{"compound": "Zr6P2O", "space_group": "C2/m", "system": "interstitial F", "method": "r2SCAN", "F binding energy (one added atom) [eV]": 3.91, "ΔV on adding one F atom [Å^3]": 3.3, "M_tot(host cell + one F atom) − M_tot(host cell) [μB]": 0.00}
{"compound": "thortveitite-type Sc2Ge2O7", "system": "V(O) center", "method": "r2SCAN, against HSE06's band edges", "thermal ionisation energy of the V_O donor to the conduction band [eV]": 3.46, "deepest defect transition level, from the nearer of the VBM and CBM [eV]": 2.88, "EA − EV [eV]": 5.09}
{"compound": "Hf3InN (041) surface", "space_group": "Cmcm", "method": "PBEsol", "E_surf [J/m²]": 2.06}
{"compound": "LuFe4B (11-22) surface", "space_group": "P6/mmm", "method": "r2SCAN", "vacuum work function [eV]": 3.91}
{"compound": "BaSi2O5", "space_group": "Pnma", "measured": "density = 3.73 g/cm³ (given as specific gravity)", "method": "r2SCAN", "crystal density [g/cc]": 3.76, "decomposition energy ΔEd (compound minus competing phases) [meV per atom]": -8, "crystal binding energy relative to isolated atoms [eV atom⁻¹]": 6.37}
{"compound": "Ta2C", "space_group": "R-3m", "method": "r2SCAN", "net magnetic moment μ [μB/atom]": 0.00}
{"compound": "CaLaAlO4", "space_group": "I4mm", "method": "HSE06", "formation energy [eV atom⁻¹]": -3.29}
{"compound": "forsterite (Mg2SiO4)", "measured": "density = 3.224 g/cm³ (forsterite, single crystal, 298 K)", "method": "r2SCAN+U", "crystal density [g/cc]": 3.23, "decomposition energy ΔEd (compound minus competing phases) [meV per atom]": -28}